Calculated properties

## Mo3W5 in P2, no. 3
SevenNet-0 (machine-learned potential) results
lowest optical phonon at the zone centre (negative if imaginary): 57.94 cm⁻¹

## half-Heusler BiCuMg, (110) in-plane biaxial strain of +2.25%, no out-of-plane cell relaxation
GGA-PBEsol results
lowest optical phonon at the zone centre (negative if imaginary): 126.2 cm⁻¹

## Zr2PbCaS6 in Pmm2, no. 25
PET-MAD-S 1.6 (machine-learned potential) results
lowest optical phonon at the zone centre (negative if imaginary): 19.29 cm⁻¹

## TaScLiS4 in P2/m, no. 10
SevenNet-l3i5 (machine-learned potential) results
lowest optical phonon at the zone centre (negative if imaginary): 65.78 cm⁻¹

## Al3NPAs in P3m1, no. 156
GGA-PBE results
lowest optical phonon at the zone centre (negative if imaginary): 79.35 cm⁻¹

## Mo2Se3Te in P3m1, no. 156
PBE+D3(BJ) results
lowest optical phonon at the zone centre (negative if imaginary): 30.66 cm⁻¹

## MgCu2-type SrAl2 in Fd-3m
r²SCAN results
lowest optical phonon at the zone centre (negative if imaginary): 134.1 cm⁻¹

## Cu2AgGe in Pm, no. 6
SevenNet-l3i5 (machine-learned potential) results
lowest optical phonon at the zone centre (negative if imaginary): 54.79 cm⁻¹

## GeSi5 in P3m1, no. 156, (0001) biaxial strain, ε = +2.25%
GGA-PBEsol results
lowest optical phonon at the zone centre (negative if imaginary): 80.37 cm⁻¹

## GaAlRu4O8 in F-43m, no. 216
PET-OMat-S (machine-learned potential) results
lowest optical phonon at the zone centre (negative if imaginary): 150.6 cm⁻¹

## orthorhombic TiBaO3
GGA-PBE results
remark: doubtful
lowest optical phonon at the zone centre (negative if imaginary): -61.60 cm⁻¹

## BiNb6Sb in Pm-3, no. 200
GGA-PBEsol results
lowest optical phonon at the zone centre (negative if imaginary): 97.31 cm⁻¹

## 3R-MoSe2 in R3m, -1% biaxial strain in the (0001) plane
PBE+D3(BJ) results
lowest optical phonon at the zone centre (negative if imaginary): 169.3 cm⁻¹

## Ni2ReSn in Fm-3m
SevenNet-l3i5 (machine-learned potential) results
lowest optical phonon at the zone centre (negative if imaginary): 114.8 cm⁻¹

## GaCu2ScO4 in P-3m1, no. 164, (0001) biaxial strain, ε = +1.5%
GGA-PBE results
lowest optical phonon at the zone centre (negative if imaginary): 51.47 cm⁻¹

## AlGaNSb in Pmm2, no. 25
r²SCAN results
lowest optical phonon at the zone centre (negative if imaginary): 100.5 cm⁻¹